formula  symmetry  case  theory  remark  result
CoNi2Bi2S2  C2/m  (001) surface  r2SCAN  on (001), next to Co  dissociative adsorption barrier of gas-phase H₂ (r2SCAN) 1.35 eV; transition-state energy ETS for dissociative adsorption of H₂ (r²SCAN) 1.35 eV
Pb2Sc5Zr2N6  P63/mmc  element: Pb  r2SCAN, with a core hole  -  average Pb 4f7/2 core-electron binding energy (CEBE) in the core-hole approach 136.86 eV; largest Pb 4f7/2 core-level shift between any two sites 0.00 eV
cubic Cd₃Pd₂  No. 213  -  RPBE  on (111)  RPBE potential of zero charge U_PZC -0.76 V; RPBE electric double-layer capacitance 20.2 μF/cm²
cubic titanium trialuminide(111) surface  -  -  the study of adsorption in HSE06 (starting from r2SCAN's structures)  -  Ead of H using HSE06 -0.20 eV; Ead of N using HSE06 -1.12 eV; HSE06 adsorption energy difference ΔE_H* − ΔE_N* 0.92 eV
monoclinic AlNi₂NaO₆  No. 10  -  r2SCAN+U+rVV10  -  ΔEf -1.59 eV per atom
tetragonal InRhCoZr₅  No. 123  -  r2SCAN  -  ΔEf -0.37 eV per atom
MgBe3Te4  I-42m  -  r2SCAN+rVV10  -  mass per unit volume 4.68 g/cc; ΔE vs. competing phases 49 meV per atom; E_coh 3.49 eV per atom
trigonal AgBa₂Li₂AsTe₂  No. 164  -  r2SCAN  -  r2SCAN electronic dielectric constant 7.60
cubic MoZnBa₂O₆  No. 225  -  HSE06  -  calculated bandgap energy 3.63 eV
cubic SnNi₂Mg  No. 225  -  HSE06  -  net magnetization 0.00 Bohr magnetons per atom
trigonal HgGeTe  No. 156  -  r2SCAN+rVV10  -  volume per atom 27.1 Å³ per atom
triclinic PtLu₆Cl₁₀  No. 2  -  r2SCAN+rVV10  -  ΔEf -2.18 eV per atom
cubic Al₁₅Co₁₆B  No. 225  element: B  r2SCAN, harmonic  -  r2SCAN wavenumber of the lowest Γ-point optical phonon (negative when imaginary) 150 1/cm; ω_max(Γ) (r2SCAN, no LO-TO splitting) 445 1/cm; lowest cell-doubling phonon frequency (r2SCAN, negative if imaginary) 95 1/cm; largest imaginary phonon frequency (r2SCAN, given as negative, 0 if none) 0 1/cm; r²SCAN maximum phonon frequency ω_max 445 1/cm; r²SCAN mean phonon frequency 281 1/cm
PbSiO4  I41/amd  -  r2SCAN  -  mass per unit volume 7.13 g/cc; ΔE vs. competing phases 131 meV per atom; E_coh 5.00 eV per atom
rhombohedral Ti₃C₂Sb₂  No. 166  -  r2SCAN  -  net magnetization 0.00 Bohr magnetons per atom
rhombohedral Sc₂Te₂Se  No. 166  -  r2SCAN  -  net magnetization 0.00 Bohr magnetons per atom